We ran DFT (PBEsol) on NbO4V (space group Cmmm, #65) (+1% biaxial strain in the (010) plane) and found that its distance from O to its farthest first-shell neighbor is 2.010 angstrom and its out-of-plane strain normal to (010) is -0.472 %.